First-principles data

Q: What does r2SCAN+rVV10 give for Hf0.5Zr0.5O2, polar orthorhombic phase (Pca21) ((111) film at +3% biaxial strain, one quasi-random Hf16Zr16O64 cell, uniform polarization reversal with oxygen crossing the cation planes, through Pbcm) (remark: this method missed its lab check; real films switch at far lower fields)?
A: The intrinsic E_c from the steepest slope of the path (forward) is 16.2 MV/cm and the E_c,int from the path's maximum slope, backward direction is 16.4 MV/cm.